- monoclinic ZrO2(-111) hydroxylated to 4.5 bridged OH groups/nm², surface Zr atom (bonded to 6 O, and to O of the adsorbate; 1.3 Å below the adsorbate-free surface's top heavy atom) beside the adsorbed product of the step O-HfCl3* + H2O → O-HfCl2(OH)* + HCl (earlier: HfCl4 binds at O-H and loses Cl as HCl), areal coverage of 0.75 per square nanometer: r²SCAN+rVV10 (remark: the product may have lower forms) min. Zr-O bond distance 2.08 Å, longest Zr–O bond 2.43 Å, Zr–O(ads) bond length 2.18 Å